Computed values

| Compound | Space group | System | Method | Remark | Result |
|---|---|---|---|---|---|
| α-Al2O3 | R-3c | Na on Al's site, charge 0, spin 1, about C1 symmetry, nucleus: O with 4 Al at 1.87 to 2.03 Å, 2.18 Å from the atom with the most spin | DD-PBE0 on HSE06 geometries | - | isotropic ¹⁷O hyperfine constant A_iso -27.9 MHz; A_dip(¹⁷O) (A∥ = A_iso + 2A_dip) -22.6 MHz; ¹⁷O NQCC -4.78 MHz; Voronoi atomic spin population ρ 0.265 electrons |
| m-HfO₂ | - | Hf-site Ta next to Hf-site Ba, charge -2, spin 1/2, about C1 symmetry, nucleus: O with 3 Hf at 2.02 to 2.40 Å, 1 O at 2.32 Å and 1 Ta at 2.35 Å, 2.35 Å from the atom with the most spin | DD-PBE0 on HSE06 geometries | - | isotropic ¹⁷O hyperfine constant A_iso -0.41 MHz; A_dip(¹⁷O) (A∥ = A_iso + 2A_dip) -2.98 MHz; ¹⁷O NQCC 1.76 MHz; Voronoi atomic spin population ρ 0.033 electrons |
| HfZrO4 | Pc | Mg on Hf's site next to W on Hf's site, polar orthorhombic phase, Hf and Zr in alternate (001) planes, charge -1, spin 1/2, about C1 symmetry, nucleus: O with 2 Zr at 2.13 to 2.22 Å, 1 W at 2.15 Å and 1 Mg at 2.16 Å, 2.15 Å from the atom with the most spin | r2SCAN on HSE06 geometries | in a test radical the isotropic part was over 25% off the all-electron value | isotropic ¹⁷O hyperfine constant A_iso -4.39 MHz; A_dip(¹⁷O) (A∥ = A_iso + 2A_dip) -4.24 MHz |
| monoclinic ZrO₂ | - | Zr-site Mn, charge -2, spin 5/2, about C1 symmetry, nucleus: O with 3 Zr at 2.10 to 2.19 Å and 1 Mn at 2.45 Å, 2.45 Å from the atom with the most spin | r2SCAN on HSE06 geometries | in a test radical the isotropic part was over 25% off the all-electron value | isotropic ¹⁷O hyperfine constant A_iso -5.57 MHz; A_dip(¹⁷O) (A∥ = A_iso + 2A_dip) -1.10 MHz |